compound  system  theory  remark  result
gaseous GaCl3(OMe2)  name: trichloro(dimethyl ether)gallium  binary-encounter-Bethe (BEB) theory on Hartree-Fock orbitals with an ωB97M-V threshold  this method missed its lab check  maximum total EI cross section 18.2 Å²
diamond-cubic germanium  silicon–nitrogen defect pair (Si_Ge–N_Ge), at the measured lattice, charge -1, Cs symmetry, local vibrational mode: the 5th highest of 5, an asymmetric Ge-Si-Ge stretch  DFT-r2SCAN  -  harmonic vibrational frequency 333 cm⁻¹; harmonic wavenumber for ²⁸Si → ³⁰Si isotopic substitution at the Si atom of the defect 325 cm⁻¹; ν̃_harm (¹⁴N → ¹⁵N at the defect's N) 333 cm⁻¹
amorphous In-Ga oxide (In:Ga = 2:1)  O atom (bonded to 3 In; 3.11 Å from the defect) at an O vacancy holding one H (charge +1; as H on metal; the missing O was bonded to 2 In and 1 Ga; nearest metals Ga at 1.9 Å, In at 2.1 Å, In at 2.2 Å, In at 3.4 Å and In at 3.6 Å)  HSE06 on r²SCAN geometries  such values missed their lab check; a learned potential made the glass  C_Q(¹⁷O) 3.50 MHz
In2O3 with an amorphous structure  H atom (of a hydroxyl; nearest O at 0.974 and 2.34 Å; its O has In at 2.11 Å (which has 6 O), In at 2.20 Å (6 O), In at 2.33 Å (6 O)) at interstitial H (charge +1; as a hydroxyl; nearest metals In at 2.5 Å, In at 2.6 Å, In at 2.6 Å, In at 3.0 Å and In at 3.4 Å)  HSE06 on r²SCAN geometries  such values missed their lab check, which had only other elements; a learned potential made the glass  C_Q (e²qQ/h) of ²H 0.275 MHz; ηQ 0.04
amorphous InGaO_x (In/Ga = 1/5)  H atom (of a hydroxyl; nearest O at 0.998 and 1.68 Å; its O has Ga at 1.99 Å (which has 5 O), Ga at 1.99 Å (4 O), Ga at 2.03 Å (5 O)) at an O vacancy with two H 4.2 and 7.2 Å away (charge +2; as one H on metal and a hydroxyl; the missing O was bonded to 3 Ga; the metals nearest to the vacant site are Ga at 1.9 Å, Ga at 2.2 Å, Ga at 2.3 Å, Ga at 3.0 Å and Ga at 3.0 Å)  DFT-r2SCAN  such values missed their lab check, which had only other elements; a learned potential made the glass  C_Q (e²qQ/h) of ²H 0.190 MHz; ηQ 0.14
HfN/o-Hf0.5Zr0.5O2/HfN stack in short circuit ((001)-oriented Pca2_1 film, Hf-terminated (111) electrodes)  8 cation planes thick, ordered alloy, rock-salt HfN strained to fit the film, abrupt single-domain model, polarization counted from cubic fluorite, polarized from bottom to top, with one O moved from the film's outermost layer into the electrode at the top interface, one per 79 Å², neutral cell  r²SCAN+rVV10  not checked against measurements; the electrode is strained by up to 5.3%; the film became distorted at an interface  minimum vacancy–zirconium separation after structural relaxation 1.95 angstrom; minimum vacancy–oxygen separation after structural relaxation 2.25 angstrom; minimum vacancy–hafnium separation after structural relaxation 2.04 angstrom; relaxed nearest-neighbour distance from the displaced O to N 2.16 angstrom; relaxed nearest-neighbour distance from the displaced O to Hf 1.95 angstrom
chlorine-doped anatase TiO2 (I41/amd), 3.12% O-site substitution, 1.8×10²¹ cm⁻³  periodic array of neutral dopants, undoped r2SCAN lattice, site symmetry m, no SOC  LAK on r²SCAN geometries  the same calculation in HSE06 missed its lab check  m*e,opt of the undoped host in the RBA at matched carrier density 1.14 m_0; unscreened free-carrier plasma energy from rigid filling of the undoped host's conduction bands to the same electron concentration 1.49 eV
HfO2 (amorphous, 6.7 surface F per nm²)  C atom (bonded to 3 H and Si; one of 2 alike) of intact adsorbed SiMe2(NMe2)2, adsorption density 0.84 nm⁻²  PBEsol ΔSCF on r²SCAN+rVV10 geometries  its lab check passed, but had no case like this; one small patch, and a learned potential made the glass; the surface is metastable, as it has a lower form  C 1s BE (vs. E_vac of the adsorbate-free surface, one-point calibration to experiment) 290.50 eV